- AlNiY [P-62m, hexagonal]: RPBE ΔEf -0.59 eV atom⁻¹
- zinc-blende gallium arsenide: r2SCAN ΔEf -0.45 eV atom⁻¹; vs experiment: formation enthalpy -0.383 eV/atom (zincblende)
- GdNO5H2 [P21, monoclinic]: vdW-DF-cx ΔEf -1.58 eV atom⁻¹
- NaCl-type rubidium bromide: rVV10 ΔEf -1.79 eV atom⁻¹; vs experiment: formation enthalpy -389.2 kJ/mol, or -2.017 eV/atom (298 K)